DFT results

Crystal	Space group	System	Theory	Remark	Result
Hf2MoSiC4	P3m1, trigonal	+2.25% uniaxial strain along [1-100], other dimensions held	r²SCAN-L	-	mean density of states in a window of roughly ±0.2 eV centred on EF 0.309 states/eV per atom; elastic strain energy 5.415 meV per atom; longitudinal stress in uniaxial tension (+) or compression (−) 5.752 GPa
RhGeO4	Cmmm, orthorhombic	+2% uniaxial strain along [010]	r²SCAN	-	mean density of states in a window of roughly ±0.2 eV centred on EF 0.504 states/eV per atom; elastic strain energy 6.520 meV per atom; longitudinal stress in uniaxial tension (+) or compression (−) 10.05 GPa
VZn3	Pm-3m, cubic	-	HSEsol	-	mean density of states in a window of roughly ±0.2 eV centred on EF 0.391 states/eV per atom; average Fermi velocity 4.620 10⁵ m/s
Cd3SeTe2	P-3m1, trigonal	-	r²SCAN	-	mean density of states in a window of roughly ±0.2 eV centred on EF 0.307 states/eV per atom
TaMoW8	P-1, triclinic	-	r²SCAN+SOC	-	mean density of states in a window of roughly ±0.2 eV centred on EF 0.363 states/eV per atom
Cu2Ag2Zn	I4/mmm, tetragonal	on the lattice of Pd2Ag2Zn	WC	-	mean density of states in a window of roughly ±0.2 eV centred on EF 0.302 states/eV per atom
HfTi3Mo2Pt2	I4mm, tetragonal	+2.4% biaxial strain in the (110) plane, other dimensions held	r²SCAN	-	mean density of states in a window of roughly ±0.2 eV centred on EF 0.639 states/eV per atom; elastic strain energy 23.13 meV per atom; avg. in-plane stress (+ = tension) 9.055 GPa
Ga2Se2Te	R-3m, rhombohedral	-	LDA	-	mean density of states in a window of roughly ±0.2 eV centred on EF 0.296 states/eV per atom; Voigt–Reuss–Hill shear modulus 18.76 GPa; aggregate Young's modulus Y (VRH) 49.13 GPa; single-crystal elastic constant C11 114.8 GPa; single-crystal elastic constant C12 46.32 GPa; single-crystal elastic constant C13 26.35 GPa
Fe3PbGe2	P-6m2, hexagonal	-	LDA	-	mean density of states in a window of roughly ±0.2 eV centred on EF 1.026 states/eV per atom; spin polarization near the Fermi level -11.71 %; maximum local spin moment 1.972 μ_B
LaAu3Cu2	P6/mmm, hexagonal	-	GGA-PBEsol	-	mean density of states in a window of roughly ±0.2 eV centred on EF 0.671 states/eV per atom; Voigt–Reuss–Hill shear modulus 37.17 GPa; aggregate Young's modulus Y (VRH) 101.7 GPa; single-crystal elastic constant C11 170.6 GPa; single-crystal elastic constant C12 102.0 GPa; single-crystal elastic constant C13 106.0 GPa
WFe2Ni	P4/mmm, tetragonal	at 2.5 GPa	WC	-	mean density of states in a window of roughly ±0.2 eV centred on EF 0.735 states/eV per atom; average Fermi velocity 2.842 10⁵ m/s; spin polarization near the Fermi level -46.57 %; maximum local spin moment 1.096 μ_B
Zr3SSeTe4	P3m1, trigonal	-	HSE03+SOC	-	mean density of states in a window of roughly ±0.2 eV centred on EF 0.146 states/eV per atom
Sr2MnO2F2	I4/mmm, tetragonal	-	BLYP+SOC	not the ground state	mean density of states in a window of roughly ±0.2 eV centred on EF 0.291 states/eV per atom; maximum local spin moment 2.886 μ_B; magnitude of the largest atomic orbital magnetic moment 0.036 μ_B
SnVSe2Te2	P3m1, trigonal	-	LAK	-	mean density of states in a window of roughly ±0.2 eV centred on EF 0.401 states/eV per atom; spin polarization near the Fermi level 24.97 %; maximum local spin moment 1.288 μ_B
Ti3Ag	P4/mmm, tetragonal	-	LDA (VWN)	-	mean density of states in a window of roughly ±0.2 eV centred on EF 1.069 states/eV per atom; average Fermi velocity 1.951 10⁵ m/s
Nb3B4	Immm, orthorhombic	-	MVS	-	mean density of states in a window of roughly ±0.2 eV centred on EF 0.282 states/eV per atom